Simulation summary

Q: What does DFT (r2SCAN) give for a dilute I solute in α-Zr [P63/mmc]?
A: The enthalpy of solution of I substituting for Zr is 0.69 eV, the solution energy of I on the Zr site at saturation is 2.25 eV, the ΔV per I-for-Zr substitution is -1.6 Å3 and the binding energy between a vacancy and substitutional iodine on the zirconium site is 0.59 eV.